Simulation summary

Crystal  Symmetry  System  Theory  Result
FeSe  -  two-dimensional structure  PBE  electron work function 4.3 eV
Ru3Ga4  C2/m  (001) surface, 14.3 Å film  PBE  D(E) averaged from about 0.2 eV below to about 0.2 eV above EF 0.812 states/eV per atom